{"compound": "IrCl on Al/Ir-terminated IrAl(110) in the presence of preadsorbed iodine (3.9 × 10¹⁴ atoms/cm²)", "system": "1.02 nm² of surface per periodic cell", "method": "rev-vdW-DF2", "shortest Ir–Al bond length between adsorbate and surface [angstrom]": 2.37, "minimum Ir-Ir bond length between adsorbate and surface [angstrom]": 2.79, "shortest Cl–Ir bond length between adsorbate and surface [angstrom]": 2.50, "Ir–Cl bond length in the adsorbate [angstrom]": 2.32}
{"compound": "Ta", "space_group": "Im-3m", "system": "substitutional iron impurity (FeTa)", "method": "PBEsol on r2SCAN geometries", "atomic magnetic moment of iron [μ_B]": 0}
{"compound": "corundum (Al2O3)", "system": "gold-for-aluminum substitution (AuAl), μ_tot(q = -1) = 1 μB, μ_tot(q = -2) = 0 μB", "method": "HISS", "remark": "such values missed their lab check", "E_em for electron capture at q = -1 (vertical, if radiative) [eV]": 2.75, "vertical optical ionization energy, electron to the conduction band, initial charge state -2 [eV]": 6.26, "vertical luminescence energy for valence-band hole capture, initial defect charge -2 [eV]": 3.18, "E_opt (vertical), hole photoionization to the valence band from charge -1 [eV]": 6.69}
{"compound": "diamond cubic Si", "space_group": "Fd-3m", "system": "As on Si's site next to Pt on Si's site, net spin 1 μB at charge 0 and 2 μB at charge -1", "method": "HISS", "remark": "the spin is unsure; such barriers missed their lab check, and real ones can be far lower", "ΔE_b for electron capture, q = 0 (classical, from potential energy curves along the configuration coordinate) [eV]": 0.02, "non-radiative electron-capture barrier by Marcus theory, starting from charge state 0 [eV]": 0.02, "Marcus barrier for hole capture in charge state -1 [eV]": 1.97}
{"compound": "amorphous In-Ga-Zn oxide (In:Ga:Zn = 1:1:2)", "system": "In atom (bonded to 4 O; 3.97 Å from the defect) at an O vacancy (charge 0; the missing O was bonded to 2 In and 1 Ga; nearest metals Ga at 1.5 Å, In at 1.7 Å, In at 2.2 Å, Ga at 3.3 Å and Ga at 3.5 Å)", "method": "r2SCAN meta-GGA", "remark": "not checked against measurements; a learned potential made the glass; with the core hole its sign may differ", "In 1s XPS binding energy shift (initial-state approximation) referenced to the mean of all In sites in the defect-free film [eV]": 0.43, "initial-state ΔBE(In 1s) vs. the same atom without the defect [eV]": 0.09}
{"compound": "FeSi-type RuSi", "space_group": "P213", "system": "interstitial silver (Ag_i)", "method": "DD-RSH-CAM", "remark": "an unsure finite-size correction; a lower state may be missing; spin-orbit coupling matters here, and is left out; less sure for a partly filled d or f shell; a charge may not be stable; this method missed its lab check", "acceptor ionization energy (0/-) [eV]": 0.28, "E_c − ε(0/-) [eV]": 0.19}
{"compound": "hydroxylated (101) face of α-cristobalite SiO2 with 4.9 OH nm⁻² present as single silanols", "system": "band of the antisymmetric deformation of CH3 bonded to O (2 modes per cell) at the reacting site after the step O-H* + SiMe3(OMe) → O-SiMe2(OMe)* + CH4, cell covering 1.6 square nanometres", "method": "rev-vdW-DF2", "remark": "not checked against measurements; the product may have lower forms", "surface-normal component of the infrared intensity per cell [km/mol]": 1.2}
{"compound": "NiAl", "space_group": "Pm-3m", "system": "Zr randomly substituted for Al, 6.1 defects per 100 lattice sites, i.e. 12% of the Al sublattice", "method": "LDA on PBEsol geometries", "density of states at the Fermi level [states/(eV atom)]": 0.43}